Relaxed structures from a DFT study of a free-standing (101) film of 5 cation layers cut from tetragonal (P42/nmc) ZrO2; indexed on a 3.6 × 3.6 × 5.2 Å cell, at +3% biaxial strain, bare

They can include metastable forms, forms that only their symmetry keeps from distorting, and reference structures, such as a clean host or a free molecule. Many lattices were held, and may come from another functional. Learned potentials proposed many of the starting structures, and made any amorphous part.

A film (40 O and 20 Zr atoms), relaxed in r2SCAN+rVV10:
60
Lattice="7.4052 0 0 3.7026 6.5145 0 0 0 27.4" pbc="T T F"
O 10.535 6.454 6.983
O 5.588 4.177 7.169
O 3.649 0.28 7.282
O 9.218 3.718 7.434
Zr 3.785 4.811 7.927
Zr 7.392 4.783 7.854
Zr 5.588 1.134 8.085
Zr 2.063 1.643 8.131
O 7.4 2.12 8.54
O 3.908 2.508 8.544
O 5.247 6.234 8.836
O 9.079 5.894 9.012
O 6.996 4.414 9.792
O 3.703 4.619 10.058
O 1.989 1.908 10.197
O 5.586 1.642 10.322
Zr 7.456 2.633 10.715
Zr 3.864 2.708 10.771
Zr 5.564 5.78 10.84
Zr 9.398 5.931 11.018
O 3.699 0.051 11.397
O 7.518 0.325 11.422
O 5.498 3.888 11.736
O 9.067 4.022 11.663
O 3.582 2.355 12.775
O 7.427 2.47 12.836
O 5.526 6.1 13.168
O 9.308 6.28 13.171
Zr 3.644 0.48 13.597
Zr 7.456 0.611 13.692
Zr 9.197 3.656 13.711
Zr 5.603 3.79 13.806
O 3.642 4.51 14.23
O 7.426 4.682 14.232
O 1.828 1.794 14.567
O 5.671 1.918 14.631
O 0.178 0.251 15.744
O 3.761 0.376 15.665
O 9.136 3.941 15.981
O 5.55 4.229 16.001
Zr 3.554 4.852 16.384
Zr 5.389 1.554 16.632
Zr 7.388 5.002 16.564
Zr 1.792 1.64 16.688
O 3.667 2.625 17.077
O 7.258 2.369 17.205
O 9.253 6.158 17.35
O 5.963 6.378 17.612
O 3.888 4.885 18.387
O 7.695 4.556 18.573
O 5.342 1.758 18.857
O 1.849 2.161 18.857
Zr 7.187 2.626 19.271
Zr 3.664 3.134 19.316
Zr 5.566 5.992 19.548
Zr 9.166 5.976 19.479
O 7.442 0.55 19.96
O 5.602 3.983 20.126
O 3.662 0.096 20.24
O 9.827 4.335 20.417
